| compound | symmetry | case | functional | remark | result |
|---|---|---|---|---|---|
| the Si adatom on Si/Ta-terminated C40 TaSi2(11-20) | - | ideal cut, lowest-energy termination | r2SCAN + transition-state theory with r2SCAN vibrations | this method missed its lab check on pure metals' adatoms; this ideal face wouldn't be stable in equilibrium | log10 of the defect diffusivity perpendicular to [001] in cm²/s at 300 °C -12.3 |
| scandium trialuminide | Pm$\bar{3}$m | Al-site vacancy (VAl) | PBEsol + transition-state theory with r2SCAN vibrations | the same calculation in r2SCAN missed its lab check on diffusion in compounds | lg D of the migrating defect, D in cm² s⁻¹, 300 °C -10.3 |
| Pt adatom on Al-terminated fluorite PtAl2(111) | - | bulk-terminated, minimum-surface-energy termination | r2SCAN + transition-state theory with r2SCAN vibrations | this method missed its lab check on pure metals' adatoms; a lower form of the defect may exist | log10 D of the defect itself, not weighted by its concentration, in cm²/s at 300 °C -17.0; log10 [δ_sD_s (cm³/s)], 100 °C, stoichiometric compound -48.9; log10 [δ_sD_s (cm³/s)], 300 °C, stoichiometric compound -35.0; log10 [δ_sD_s (cm³/s)], 400 °C, stoichiometric compound -31.1 |
| V_Ta at the Si-terminated (211) surface of CuAl$_2$-type Ta$_2$Si | - | surface reconstructed within the as-cleaved cell, lowest-energy structure found | RPBE + transition-state theory with r2SCAN vibrations | the same calculation in r2SCAN missed its lab check on pure metals' adatoms; a lower path may exist; a lower form of the defect may exist; uses lower magnetic states in which it wasn't relaxed; this form of the face wouldn't be stable in equilibrium | log10 of the defect diffusivity along [$\bar{1}$11] in cm²/s at 300 °C -37.0; decimal logarithm of the thickness-weighted surface mass diffusivity δD in cm³/s at 100 °C, [$\bar{1}$11] direction, in the stoichiometric crystal -81.7; decimal logarithm of the thickness-weighted surface mass diffusivity δD in cm³/s at 300 °C, [$\bar{1}$11] direction, in the stoichiometric crystal -56.6; decimal logarithm of the thickness-weighted surface mass diffusivity δD in cm³/s at 400 °C, [$\bar{1}$11] direction, in the stoichiometric crystal -49.7 |
| single ruthenium atom adsorbed on the Al/Ru-terminated (112) face of Ru$_2$Al$_3$ in the Os$_2$Al$_3$ structure | - | bulk-terminated, minimum-surface-energy termination | r2SCAN + transition-state theory with r2SCAN vibrations | this method missed its lab check on pure metals' adatoms; uses lower magnetic states in which it wasn't relaxed; this ideal face wouldn't be stable in equilibrium | log10 of the defect diffusivity along [$\bar{1}$10] in cm²/s at 300 °C -14.5; decimal logarithm of the thickness-weighted surface mass diffusivity δD in cm³/s at 100 °C, [$\bar{1}$10] direction, in the stoichiometric crystal -43.4; decimal logarithm of the thickness-weighted surface mass diffusivity δD in cm³/s at 300 °C, [$\bar{1}$10] direction, in the stoichiometric crystal -31.9; decimal logarithm of the thickness-weighted surface mass diffusivity δD in cm³/s at 400 °C, [$\bar{1}$10] direction, in the stoichiometric crystal -28.7 |
| surface Rh vacancy on Rh/Si-terminated RhSi(010) (MnP structure) | - | bulk-truncated surface | PBEsol + transition-state theory with r2SCAN vibrations | the same calculation in r2SCAN missed its lab check on pure metals' adatoms | log10 of the defect diffusivity along [100] in cm²/s at 300 °C -9.7; decimal logarithm of the thickness-weighted surface mass diffusivity δD in cm³/s at 100 °C, [100] direction, in the stoichiometric crystal -33.3; decimal logarithm of the thickness-weighted surface mass diffusivity δD in cm³/s at 300 °C, [100] direction, in the stoichiometric crystal -24.4; decimal logarithm of the thickness-weighted surface mass diffusivity δD in cm³/s at 400 °C, [100] direction, in the stoichiometric crystal -21.9 |
| adsorbed Ti atom on the Si termination of C54 TiSi$_2$(111) | - | ideal cut, with a the shortest axis and c the longest | r2SCAN + transition-state theory with r2SCAN vibrations | this method missed its lab check on pure metals' adatoms; a lower path may exist; uses lower magnetic states in which it wasn't relaxed; another, rearranged cut of this plane is lower; the path runs obliquely to this direction | log10 of the defect diffusivity perpendicular to [$\bar{1}$10] in cm²/s at 300 °C -16.3; log10 of the surface mass-transport diffusivity δD (cm³/s) at 100 °C across [$\bar{1}$10], stoichiometric crystal -48.0; log10 of the surface mass-transport diffusivity δD (cm³/s) at 300 °C across [$\bar{1}$10], stoichiometric crystal -34.6; log10 of the surface mass-transport diffusivity δD (cm³/s) at 400 °C across [$\bar{1}$10], stoichiometric crystal -30.9 |
| adatom of aluminum on the Al-terminated (112) facet of the I4/mmm phase of Al$_4$Ca | - | bulk-terminated, minimum-surface-energy termination | RPBE + transition-state theory with r2SCAN vibrations | the same calculation in r2SCAN missed its lab check on pure metals' adatoms | log10 of the defect diffusivity perpendicular to [$\bar{1}$10] in cm²/s at 300 °C -8.2; log10 of the surface mass-transport diffusivity δD (cm³/s) at 100 °C across [$\bar{1}$10], stoichiometric crystal -26.1; log10 of the surface mass-transport diffusivity δD (cm³/s) at 300 °C across [$\bar{1}$10], stoichiometric crystal -20.4; log10 of the surface mass-transport diffusivity δD (cm³/s) at 400 °C across [$\bar{1}$10], stoichiometric crystal -18.8 |
| Cu3Al | Pmmn | Al vacancy, with the a axis shorter than b | RPBE + transition-state theory with r2SCAN vibrations | the same calculation in r2SCAN missed its lab check on diffusion in compounds; its lowest form is Cu vacancy plus Cu on Al's site | log₁₀ of the defect's own diffusivity parallel to a (cm²/s, not multiplied by defect concentration) at 300 °C -10.8 |
| Si vacancy on Si-terminated fluorite NiSi2(111) | - | bulk-terminated, minimum-surface-energy termination | PBEsol + transition-state theory with r2SCAN vibrations | the same calculation in r2SCAN missed its lab check on pure metals' adatoms; this ideal face wouldn't be stable in equilibrium | log10 D of the defect itself, not weighted by its concentration, in cm²/s at 300 °C -11.3 |
| extra Si atom adsorbed on the terminating Si layer of MnP-type NiSi(101) | - | surface reconstructed within the as-cleaved cell, lowest-energy structure found | r2SCAN + transition-state theory with r2SCAN vibrations | this method missed its lab check on pure metals' adatoms; a lower path may exist; this form of the face wouldn't be stable in equilibrium | log10 of the defect diffusivity perpendicular to [010] in cm²/s at 300 °C -8.9 |
| tantalum trialuminide | I4/mmm | substitutional Al on the Ta sublattice paired with a single Ta vacancy, D0₂₂ phase | RPBE + transition-state theory with r2SCAN vibrations | the same calculation in r2SCAN missed its lab check on diffusion in compounds | lg D of the defect itself, ⊥ c, 300 °C, D in cm² s⁻¹ -37.4 |